elementary step MoI2* + H* → MoI* + HI* on hexagonal MoSi2(10-11) with Si termination by RPBE//rev-vdW-DF2 (remark: this method puts whole depositions too far uphill) => reaction energy with each species adsorbed separately 1.19 eV
one Pt atom on free-standing pristine monolayer InSe, at its deepest site by r²SCAN+rVV10 => absolute out-of-plane displacement from the sheet mid-plane 0.01 Å, Pt Bader charge -1.16 e, Hirshfeld-partitioned spin magnetization on Pt 0.00 μB, M_tot 0 μB, distance of closest approach between Pt and In atoms 2.65 Å
the gas-phase reaction WOF4(PMe3) → WOF4 + PMe3 by a collision-limit estimate on PBE0-D3(BJ) (remark: not checked against measurements) => upper-limit estimate of log10(k∞ / s⁻¹) at T = 200 °C 6.7, upper-limit estimate of log10(k∞ / s⁻¹) at T = 300 °C 8.6, upper-limit estimate of log10(k∞ / s⁻¹) at T = 400 °C 9.9
ionizing electron–CoCl(CO) collision in the gas phase that yields the CoCl cation, a neutral CO fragment and 2 free electrons by ωB97M-V//ωB97X-D3(BJ) (remark: not checked against measurements) => thermodynamic threshold (T = 0 K) 10.31 eV
amorphous As2Se3, reaction As-Se + H2O → As-OH + H-Se of one molecule with one As-Se bond, at one 2.52 Å bond picked for a low transition state, with the attacked As bonded to 3 Se, and the leaving Se to 2 As at an angle of 87° to the bond, with the molecule beside it, before it reacts by r²SCAN+rVV10 (remark: a learned potential made the glass) => net Bader charge of the arsenic atom under attack 0.55 e, Bader charge of the leaving selenium -0.38 e, Bader charge of the oxygen from the molecule -1.26 e, QTAIM charge of the transferred H atom 0.61 e
isolated slab with 6 metal-atom layers built from bulk ferroelectric Pca21 HfO2 in the (111) orientation, polar along c, both faces bare by LDA on r²SCAN+rVV10 geometries (remark: not checked against measurements; includes the effect of the field from its faces' net charge) => slab energy in excess of the bulk crystal divided by the total area of both surfaces 1.709 J m⁻², relative energy with the bulk monoclinic (P21/c) phase set to zero 447.8 meV per cation
wurtzite Al0.75Sc0.25N in which Be replaces 4.17% of the cations and O replaces 4.17% of the anions, stress-free, Al34Sc12Be2N46O2 SQS supercell, one configuration by HSE06 (remark: the same calculation in r2SCAN+rVV10 missed its lab check) => basal-plane high-frequency permittivity ε∞,11, 3 ∥ c 4.52, ε∞,∥ 4.73
single S atom on a pristine freestanding hexagonal SiO2 bilayer by transition-state theory on RPBE-D3(0) on r²SCAN+rVV10 geometries (remark: not checked against measurements; the atom probably desorbs more easily than it passes; rough, by a factor of ten or more; no tunnelling) => log₁₀(k/s⁻¹) for through-sheet barrier crossing from the landing site at 25 °C -5.8, log₁₀(k/s⁻¹) for through-sheet barrier crossing from the landing site at 400 °C 3.5
a-LaAlO3, reaction La-O + H2O → La-OH + H-O of one molecule with one La-O bond, at one 2.5 Å bond picked as typical, with the attacked La bonded to 8 O, and the leaving O to 1 Al and 3 La at angles of 92°, 98° and 104° to the bond, with the molecule beside it, before it reacts by r²SCAN+rVV10 (remark: a learned potential made the glass; other bonds change too) => net Bader charge of the lanthanum atom under attack 2.15 e, Bader charge of the leaving oxygen -1.51 e, Bader charge of the oxygen from the molecule -1.35 e, QTAIM charge of the transferred H atom 0.63 e
pristine Cu(111), inhibitor layer of ethanol (bound by EtOH → C2H5O* + ½ H2), 1.48 nm² surface unit cell by RPBE//r²SCAN+rVV10 (remark: r2SCAN+rVV10 missed its lab check on layers' densities and losses) => reaction energy per added molecule from 0 to 0.7 per nm² 0.53 eV, reaction energy per added molecule from 0.7 to 1.3 per nm² 0.59 eV, reaction energy per added molecule from 1.3 to 2 per nm² 0.63 eV, reaction energy per added molecule from 2 to 2.7 per nm² 0.69 eV, reaction energy per added molecule from 2.7 to 3.4 per nm² 0.76 eV, reaction energy per added molecule from 3.4 to 4 per nm² 0.72 eV
Mo, diffusion of Mo-site Sn via Mo vacancies, path: the lowest for long-range travel by r2SCAN (remark: the same calculation in PBEsol missed its lab check) => activation volume for migration (positive when the barrier increases with pressure) 0.5 Å³, rate of change of the diffusion barrier with equibiaxial tensile strain in the (110) plane, lowest value over orientations -56 meV/%, dE_m/dε for in-plane biaxial strain, (110) plane (ε > 0 in tension, max. over orientations) 57 meV/%, minimum strain derivative of the migration barrier over orientations, uniaxial stress along [100] (tensile strain positive) -10 meV/%, (∂Em/∂ε)_max over orientations, uniaxial stress along [100], tension positive 8 meV/%
Cr on the Al site at the 180° domain boundary on the (21-30) plane in wurtzite AlN, an IDB* broken by a kink at every 2.5 cells, which steps forward by shifting these kinks along, carrying one defect of charge 0 on every 82 Å² of wall by LDA on r²SCAN+rVV10 geometries (remark: not checked against measurements; one structure has almost no gap) => barrier to the wall stepping through the defect in the more favourable direction 0.816 eV, energy barrier for the domain wall to step through the defect in the harder direction 0.828 eV, largest overall uphill energy for the domain wall to get past the defect, easier of the two directions 1.214 eV, highest overall energy barrier for domain-wall motion past the defect in the harder direction 1.239 eV
gaseous PH2(NEtMe), name: (ethylmethylamino)phosphine by ωB97M-V//ωB97X-D3(BJ) => energy change of the cation on relaxation from the neutral geometry -0.79 eV
cubic W (Im-3m), S substituting for W at the unstable stacking fault for 1/2[11-1] slip on (112) by PBEsol on r²SCAN geometries (remark: not checked against measurements; a lower structure may be missing) => segregation energy at the site closest to the fault plane (negative = bound) -1.724 eV
dissociation of TaF4Cl into TaF4 and Cl in the gas phase by CCSD(T)//ωB97X-D3(BJ) (remark: not checked against measurements) => bond cleavage energy at 0 K 4.25 eV
Si(001)-2x1:H, reaction H* + H* → H2(g) (recombinative desorption) with one atom from each of two neighbouring top atoms that aren't dimerised (SiH-H and SiH-H), surface cell area 2.36 nm² by RPBE//r²SCAN+rVV10 (remark: r2SCAN+rVV10 missed its lab check on barriers; a lower path may exist) => activation energy Ea 2.55 eV, reverse barrier from the adsorbed products 2.61 eV
non-crystalline InGaZnO4 formed by cooling at 270 kelvin per picosecond, O atom (bonded to 1 Ga and 2 Zn; 3.64 Å from the defect) at interstitial H (charge -1; as a hydroxyl; nearest metals Ga at 2.4 Å, In at 2.6 Å, In at 2.6 Å, Zn at 3.0 Å and Ga at 3.2 Å) by r2SCAN (remark: such values missed their lab check; a learned potential made the glass; it may ionize in a larger cell; metals trap two of the electrons, and in HSE06 such forms are almost never as stable as charge +1; includes a lasting rearrangement of the glass) => ¹⁷O C_Q -4.36 MHz, EFG asymmetry parameter η 0.82
MgCl2(10-14), reaction Mg* + Cl* + H(Me2amd)(g) → Mg(Me2amd)* + HCl(g) (Me2amd = N,N'-dimethylacetamidinate) at a top Mg atom (originally bonded to 5 Cl), 1.56 nm² cell by rev-vdW-DF2//r²SCAN+rVV10 (remark: not checked against measurements) => energy change on ligand uptake 0.37 eV
the gas-phase dissociative electron attachment e⁻ + BeF → Be + F⁻ by r²SCAN-D4//ωB97X-D3(BJ) (remark: not checked against measurements) => thermodynamic threshold (T = 0 K) 2.82 eV
fragmentation of adsorbed Rh(CO) into one Rh adatom and adsorbed CO on Rh(111) already carrying 7.9 O adatoms per square nanometer, 1.01 nm² surface supercell by RPBE//rev-vdW-DF2 (remark: this method puts whole depositions too far uphill; the layer rearranges into a higher form than its reference, and a lower one may exist; the search may have missed a lower arrangement of the layer) => reaction energy with each species adsorbed separately 0.12 eV
gas-phase ion-pair formation e⁻ + ZrEtCl → ZrEt⁺ (rearranged) + Cl⁻ + e⁻ by CCSD(T)//ωB97X-D3(BJ) (remark: not checked against measurements; a ground state's spin is unsure) => thermodynamic threshold (T = 0 K) 7.62 eV
Σ3 (33-1)/(1 1 13) [1-10] asymmetric tilt grain boundary in iridium, fcc phase by PBEsol + Landauer transport (remark: the same calculation in r2SCAN missed its lab check) => RA product 0.396 fΩ m², 1 − T̄ for electrons incident from the (33-1) grain (T̄ = mean transmission probability) 43.9 %, 1 − T̄ for electrons incident from the (1 1 13) grain (T̄ = mean transmission probability) 45.0 %, Landauer G/A 1.122 ×10¹⁵ S/m²
the gas-phase dissociative ionization e⁻ + NbF5(NH3) → NbF4(NH3)⁺ + F + 2 e⁻ by ωB97M-V//ωB97X-D3(BJ) (remark: not checked against measurements) => thermodynamic threshold (T = 0 K) 12.61 eV
amorphous multicomponent oxide with In, Ga and Zn cations in a mole ratio of 5:1:6, In atom (bonded to 6 O; 2.88 Å from the defect) at interstitial H (charge +1; as a hydroxyl; nearest metals Zn at 2.4 Å, Zn at 2.6 Å, In at 2.7 Å, In at 2.9 Å and Zn at 3.0 Å) by r2SCAN (remark: such values missed their lab check, which had only other elements; a learned potential made the glass) => nuclear quadrupole interaction constant C_Q(¹¹⁵In) 186 MHz, EFG asymmetry parameter η 0.29